amorphous In-Ga-Zn oxide (In:Ga:Zn = 3:1:2), O atom (bonded to 1 In and 2 Ga; 1.68 Å from the defect) at interstitial H (charge +1; as a hydroxyl; nearest metals In at 2.6 Å, In at 2.6 Å, In at 2.7 Å, Ga at 2.8 Å and Ga at 2.9 Å); r2SCAN (remark: not checked against measurements; a learned potential made the glass; without the cell's charged background, about 0.2 eV higher per unit of positive charge; with the core hole its sign may differ); initial-state O 1s binding-energy shift (relative to its element's mean in the defect-free film): 0.42 eV; initial-state O 1s binding-energy shift (relative to the same atom without the defect): 0.14 eV